DFT results

1. Sc2Fe3Ga [P63/mmc]: PBE density 6.150 g/cm³, mean distance to the nearest neighbour 2.584 Å, lattice constant a 5.012 Å, lattice constant c 8.121 Å, mean distance from the Sc site to its 16 nearest neighbours 2.958 Å